At the r2SCAN+rVV10//rev-vdW-DF2 level, the reaction Al(N(CH3)2)3I* → Al(N(CH3)2)3* + I* on Al/Cu-terminated θ-CuAl2(101) (remark: the same calculation in rev-vdW-DF2 missed its lab check) shows an activation energy from the adsorbed reactant of 0.63 eV. At the rev-vdW-DF2 level, the reaction NiCp(NO)* → Ni(NO)* + (Cp)* on Ni/Si-terminated NiSi(111) precovered with 2.6 Si per nm² (surface cell area 1.16 nm²) (remark: this method missed its lab check on clean surfaces' barriers; an adsorbed state may be short-lived; the path may rise further; only an estimate, as no saddle converged) shows an activation energy from the adsorbed reactant of 0.98 eV. At the rev-vdW-DF2 level, SiHI* → SiH* + I* on Si-terminated HfSi(210) (b < c < a) (remark: this method missed its lab check) shows an activation energy from the adsorbed reactant of 0.13 eV. At the RPBE//rev-vdW-DF2 level, the elementary step CH₃OH* ⟶ CH₂OH* + H* on a Ru(0001) surface precovered with trimethylenemethane, C(CH2)3, at 2.9 nm⁻² (1.02 nm² cell, tmm: trimethylenemethane) shows an activation energy from the adsorbed reactant of 1.87 eV, an activation barrier for the back reaction starting from separately adsorbed products of 0.49 eV and a TS energy vs. gas-phase reactant of 1.92 eV. At the optB88-vdW//rev-vdW-DF2 level, the elementary step CH₃NNH* + * → CH₃NN* + H* on Pt(111) (remark: the same calculation in rev-vdW-DF2 missed its lab check) shows an activation energy from the adsorbed reactant of 0.67 eV and a TS energy vs. gas-phase reactant of -0.94 eV. According to rev-vdW-DF2, the reaction Mo(N(CH₃)₂)4* → Mo(CH₃NCH₂)(N(CH₃)₂)3* + H* on Mo(321) precovered with 5.4 CH₃ per nm² (surface cell area 1.67 nm²) (remark: this method missed its lab check on clean surfaces' barriers; the layer rearranges into a higher form than its reference, and a lower one may exist; the search may have missed a lower arrangement of the layer) has an activation energy from the adsorbed reactant of 0.64 eV, a TS energy vs. gas-phase reactant of -1.58 eV and a change in apparent activation energy relative to the clean surface, both measured from the gas phase of 2.25 eV. According to rev-vdW-DF2, the dissociation of Mo(HBr)(NH)Br₃* into Mo(NH)Br₃* and HBr* on Mo/N-terminated β-Mo₂N(001) (remark: this method missed its lab check) has an activation energy from the adsorbed reactant of 0.84 eV. At the RPBE//rev-vdW-DF2 level, the reaction Rh(MeCp)(chd)* → Rh(cyclo[CH2CHCHCHCHCH])(MeCp)* + H* on Rh(211) precovered with 7.9 NH per nm² (1.78 nm² cell, chd: 1,3-cyclohexadiene) (remark: the barrier may be too low, as DFT didn't follow the whole path; the reactant is unbound in this method, so this means little) shows an activation energy from the adsorbed reactant of 4.39 eV. According to optB88-vdW//rev-vdW-DF2, PtF₄* ⟶ PtF₃* + F* on a 12.7 nm⁻² Pt-precovered, Si-terminated PtSi(011) surface (b < a < c) (surface cell area 1.58 nm²) (remark: the same calculation in rev-vdW-DF2 missed its lab check on clean surfaces' barriers; the surface itself rearranges; the layer rearranges into a lower form than its reference; an adsorbed state may be short-lived; the layer has a lower arrangement that the search missed; counts from the reactant's rearranged layer; the top may be too high, as its layer is in a higher form than the reactant's; the layer is metastable; the top lies below the separated reactants or products) has an activation energy from the adsorbed reactant of -0.15 eV. According to RPBE//rev-vdW-DF2, the elementary step CH₂CO* + * → CHCO* + H* on Cu(111) (remark: the reactant is unbound in this method, so this means little) has an activation energy from the adsorbed reactant of 1.08 eV. At the optB88-vdW//rev-vdW-DF2 level, TaI* → Ta* + I* on Al₃Ta(110), Al termination, C precoverage 9.3 nm⁻² (surface cell area 1.4 nm²) (remark: the same calculation in rev-vdW-DF2 missed its lab check on clean surfaces' barriers; the surface itself rearranges; the layer rearranges into a lower form than its reference; the layer has a lower arrangement that the search missed; counts from the reactant's rearranged layer; the search may have missed a lower arrangement of the layer; may include a further rebuilding of the surface) shows an activation energy from the adsorbed reactant of 0.63 eV. According to rev-vdW-DF2, the reaction Ni(CH2CHCH2)(Cp)* → Ni(Cp)* + CH2CHCH2* on Ni-terminated δ-Ni2Si(100) (axes b < a < c) precovered with 3.8 Cl per nm² (surface cell area 1.05 nm²) (remark: this method missed its lab check on clean surfaces' barriers; the layer rearranges into a higher form than its reference, and a lower one may exist; the barrier may be too high, as the path starts above the reactants' lowest state) has an activation energy from the adsorbed reactant of 0.53 eV.